[DD-r2SCAN] monoclinic HfO2 (P21/c), interstitial H next to interstitial N, net spin 1 μB at charge -1 and 0 μB at charge -2, in a metastable form at charge -2 (remark: one charge is never the lowest (negative U); the same atoms are lower as another defect; the host also self-traps holes; from an extrapolated curve; such barriers missed their lab check, and real ones can be far lower): classical capture barrier from the configuration-coordinate curves (hole capture at charge -2) = 0.68 eV